- MgZn2O3 (P-3m1): r²SCAN average partial charge on magnesium by Bader partitioning 1.75 e, average partial charge on zinc by Bader partitioning 1.33 e, average partial charge on oxygen by Bader partitioning -1.47 e
- Au4Pd3Zn2 (C2/m, No. 12): r²SCAN average partial charge on palladium by Bader partitioning -0.10 e, average partial charge on gold by Bader partitioning -0.22 e, average partial charge on zinc by Bader partitioning 0.58 e
- Br8LiNpSn2 (P2/m, No. 10): r2SCAN+U average partial charge on lithium by Bader partitioning 0.92 e, average partial charge on neptunium by Bader partitioning 2.01 e, average partial charge on tin by Bader partitioning 1.22 e, average partial charge on bromine by Bader partitioning -0.67 e
- C4H5ClN2O4 (P21/c, No. 14): r2SCAN+rVV10 average partial charge on carbon by Bader partitioning 0.29 e, average partial charge on hydrogen by Bader partitioning 0.24 e, average partial charge on oxygen by Bader partitioning -1.06 e, average partial charge on nitrogen by Bader partitioning -0.73 e, average partial charge on chlorine by Bader partitioning 3.31 e